Computed values

EAM (force field) run on Pt3Ag5 (space group No. 166) finished: elastic constant C44 = 42.95 GPa, Poisson's ratio (Hill average) = 0.362, longitudinal speed of sound in a polycrystal = 4.003 km/s, transverse speed of sound in a polycrystal = 1.860 km/s, elastic Debye temperature = 250.0 K
SevenNet-l3i5 (machine-learned potential) run on LaPdSb2 (space group No. 129) finished: energy of formation = -0.9 eV/atom
r²SCAN run on ZrNbAg6 (space group No. 38) finished: calculated band gap = 0.0 eV
SG4 run on Sc2GeO5 (space group C2/c), +2% uniaxial strain along [010] finished: mean electron mass = 0.81 m_e